Simulation summary

When tetragonal ZnBeSe$_2$ (P-4m2) is calculated with r²SCAN + SOC, the spin-orbit splitting energy Δ$_0$ of the valence band is 0.39 eV, the valence-band spin splitting Δ$_v$ is 0.00 meV and the conduction-band spin splitting Δ$_c$ is 0.00 meV.
We ran r²SCAN + SOC on cubic rubidium tetrahydroborate (F-43m) and found that its spin-orbit splitting energy Δ$_0$ of the valence band is 0.010 eV, its valence-band spin splitting Δ$_v$ is 0.00 meV and its conduction-band spin splitting Δ$_c$ is 0.00 meV.
We ran r²SCAN + SOC on cubic ordered In$_{0.25}$Al$_{0.75}$Sb (P-43m) and found that its spin-orbit splitting energy Δ$_0$ of the valence band is 0.68 eV, its valence-band spin splitting Δ$_v$ is 0.00 meV and its conduction-band spin splitting Δ$_c$ is 0.00 meV.
When zinc-blende CdS (F-43m) is calculated with r²SCAN + SOC, the spin-orbit splitting energy Δ$_0$ of the valence band is 0.042 eV, the valence-band spin splitting Δ$_v$ is 1 meV and the conduction-band spin splitting Δ$_c$ is 0.00 meV.
We ran r²SCAN + SOC on Sc2Se3 (R-3c) and found that its spin-orbit splitting energy Δ$_0$ of the valence band is 0.42 eV, its valence-band spin splitting Δ$_v$ is 0.00 meV, its linear-in-k valence-band spin-splitting parameter is 0.00 eV Å, its conduction-band spin splitting Δ$_c$ is 0.00 meV and its conduction-band spin-splitting coefficient α is 0.00 eV Å.
We ran r²SCAN + SOC on orthorhombic CuAlTeS (I2$_1$2$_1$2$_1$) and found that its spin-orbit splitting energy Δ$_0$ of the valence band is 0.25 eV, its valence-band spin splitting Δ$_v$ is 9 meV, its linear-in-k valence-band spin-splitting parameter is 0.18 eV Å and its conduction-band spin splitting Δ$_c$ is 0.00 meV.
We ran r²SCAN + SOC on cubic In$_4$SnS$_4$ (Pa-3) and found that its spin-orbit splitting energy Δ$_0$ of the valence band is 0.18 eV, its valence-band spin splitting Δ$_v$ is 0.00 meV, its linear-in-k valence-band spin-splitting parameter is 0.00 eV Å, its conduction-band spin splitting Δ$_c$ is 0.00 meV and its conduction-band spin-splitting coefficient α is 0.00 eV Å.
We ran r²SCAN + SOC on cubic lithium gallium nitride (Ia-3) and found that its spin-orbit splitting energy Δ$_0$ of the valence band is 0.010 eV, its valence-band spin splitting Δ$_v$ is 0.00 meV, its linear-in-k valence-band spin-splitting parameter is 0.00 eV Å, its conduction-band spin splitting Δ$_c$ is 0.00 meV and its conduction-band spin-splitting coefficient α is 0.00 eV Å.